First-principles data

compound & space group & system & method & remark & result & lab value \\
\hline
AuCu & Amm2 & - & GGA-PBEsol & - & cell length a 2.758 Å; unit-cell parameter b 2.716 Å; c 8.190 Å; density 14.10 g/cm³; ⟨dNN⟩ 2.611 Å & AuCu (tetra-auricupride, P4/mmm): density = 15.03 g/cm³ \\
LiAsI4 & C2/m & - & PBE+D3(BJ) & - & formation energy from the elements -0.8 eV per atom & - \\
WZ GaAs & - & [0001] axis strained uniaxially by +1.2% & WC & - & calculated minimum direct band gap 0.261 eV & unstrained GaAs (zincblende, F-43m): band gap = 1.43 eV \\
Co2FeAl & Fm-3m & - & GGA-PBE & doubtful & mean density of states in a window of roughly ±0.2 eV centred on EF 0.254 states/eV per atom; spin polarization around the Fermi energy 68.59 % & - \\
cubic Mn3GaN & Pm-3m & +3.6% shear deformation between [110] and [001] & GGA-PBE & - & mean density of states in a window of roughly ±0.2 eV centred on EF 0.720 states/eV per atom; spin polarization around the Fermi energy -29.35 %; maximum local spin moment 1.054 μB; total energy per atom referenced to zero strain 4.980 meV atom⁻¹; tangential stress 4.124 GPa & unstrained Mn3GaN (cubic, Pm-3m): ordered moment = 2.34 μB (for Mn, 4.2 K) \\
Al2TaNbO8 & Cm & - & WC & - & atomic volume 12 Å³/atom & - \\
KScHf2O6 & Pmm2 & - & GGA-PBE & - & cell length a 4.064 Å; unit-cell parameter b 8.268 Å; c 4.178 Å; density 6.351 g/cm³; ⟨dNN⟩ 2.106 Å & - \\
PbSnSe2 & R-3m & - & DFT-LDA & - & atomic volume 26 Å³/atom & - \\
orthorhombic ZnInAlO4 & Imma & [010] axis strained uniaxially by -3% & GGA-PBEsol & - & effective mass of electrons 0.26 m_0 & - \\
rhombohedral HfWTi3C5 & R3m & +3% uniaxial deformation along [0001], cell otherwise fixed & PET-OMAD-S (machine-learned potential) & - & total energy per atom referenced to zero strain 12.25 meV atom⁻¹; longitudinal stress in uniaxial tension (+) or compression (−) 12.44 GPa & - \\
trigonal TiO2 & P3221 & +1.6% (0001) biaxial strain & GGA-PBE & - & out-of-plane strain normal to (0001) -2.119 % & - \\
Mn4PdO5 & P2/m & - & r²SCAN & - & magnetization M 0.0 μB/atom & - \\
TiSi2O6 & C2 & +0.75% biaxial strain in the (001) plane & r2SCAN+D3(BJ) & - & atomic volume 14 Å³/atom & - \\
monoclinic GaAlO3 & Cm & [010] axis strained uniaxially by -1% & GGA-PBE & - & hole eff. mass (directional harmonic avg.) 3.617 m_0; total energy per atom referenced to zero strain 1.017 meV atom⁻¹; longitudinal stress in uniaxial tension (+) or compression (−) -2.963 GPa & - \\
orthorhombic CrMo2CN2 & Imm2 & - & GGA-PBEsol & - & atomic volume 10 Å³/atom & - \\
monoclinic CsFeTe2 & C2/c & - & PET-OMat-S (machine-learned potential) & - & Voigt–Reuss–Hill shear modulus 3.87 GPa; E_Hill 10.22 GPa; VRH Poisson's ratio 0.322; vL (polycrystal) 1.772 km s⁻¹; shear sound speed (polycrystalline) 0.908 km s⁻¹; θD from the mean sound velocity 89.04 K & - \\